First-principles data

Calculations on Mg2GeO4 [Fd-3m] (-3% uniaxial strain along [001]) with GW (G0W0 from HSE06) yield a computed E$_g$ (direct) of 6.773 eV. Measurements on Mg2GeO4 (spinel, Fd-3m) find an optical gap of 5.1 eV (film, spectroscopic ellipsometry).
With DFT-PBEsol, we obtain for NbIrCo$_2$ intermetallic [P4/mmm] an average volume per atom of 12.7 Å³ per atom.